Computed values

crystal, space group, method, formation energy from the elements [eV atom⁻¹]
Li2MnOS, I212121, r2SCAN meta-GGA, -1.66